First-principles data

rev-vdW-DF2 gives the reaction Mo((CH3)3CNH)(NH3)* → Mo((CH3)3CNH2)(NH2)* on Mo/N-terminated β-Mo2N(001) (remark: this method puts whole depositions too far uphill) a ΔrE for separately adsorbed species of -0.10 eV.
ωB97M-V//ωB97X-D3(BJ) predicts that the reaction AlCl2(NSi2H6)(g) + e⁻ → AlCl2(g) + NSi2H6⁻(g) (remark: not checked against measurements) has a thermodynamic energy threshold E_thr at 0 K of 1.87 eV.